Calculated properties

At the r2SCAN meta-GGA level, the Al$_{\mathrm{La}}$–V$_{\mathrm{O}}$ pair in A-type lanthanum sesquioxide (charge state +2, on the O site with 6 La neighbors at 2.73 Å and the O site with 4 La neighbors at 2.37–2.45 Å) shows a Bader charge of O (one atom 4.8 Å from the defect's centre) of -1.50 e, a Bader charge of La (one atom 4.8 Å from the defect's centre) of 2.08 e, a Bader charge of O (one atom 5.0 Å from the defect's centre) of -1.37 e, a Bader charge of O (one atom 5.2 Å from the defect's centre) of -1.37 e, a Bader charge of La (one atom 5.2 Å from the defect's centre) of 2.09 e and a Bader charge of La (one atom 5.4 Å from the defect's centre) of 2.10 e.